Calculated properties

With r2SCAN, we obtain for L12 YIn₃ a shear modulus of 26 GPa and an E of 68 GPa.
With r²SCAN+U, we obtain for triclinic Mn₂TiRuO₆ (space group #2) (remark: the magnetic order is undecided) a magnetic moment of 0.80 μ_B/atom.
Calculations on hexagonal Re₃Ni₄Ir (space group #187) with r2SCAN yield a shear modulus of 109 GPa and an E of 293 GPa.
Calculations on triclinic Ba₅(Se₃)(HF₂)₂F₆ (space group #1) with HSE06 yield a calculated minimum direct energy gap of 2.39 eV.
With r2SCAN, we obtain for monoclinic AgMnTeI (space group #9) a maximum altermagnetic spin splitting of 0.32 eV, an average altermagnetic spin splitting of 0.073 eV and a stabilization energy of the best altermagnetic state over the best non-altermagnetic state of 7.1 meV per magnetic atom.
Calculations on cubic K₃LuF₆ (space group #225) with r2SCAN yield a ρ of 3.49 g/cm³, a formation energy ΔEcp relative to the most competing phases of 84 meV per atom and an energy of cohesion of 4.71 eV/atom.
With r2SCAN, we obtain for Sr4HgSn2 (space group R-3m) a formation energy from the elements of -0.74 eV/atom.
Calculations on triclinic Cs₄Fe₂S₅ (space group #2) with r²SCAN+rVV10 yield a calculated Eg of 1.69 eV.